Calculations on Mg₂Au₂InGa (P4̄m2, No. 115) with DFT (r2SCAN) yield a volumetric mass density of 8.22 g/cm³, an energy relative to competing phases of 17 meV per atom, a cohesive energy E_c of 3.02 eV atom⁻¹ and a density of states at the Fermi level of 0.38 per eV per atom.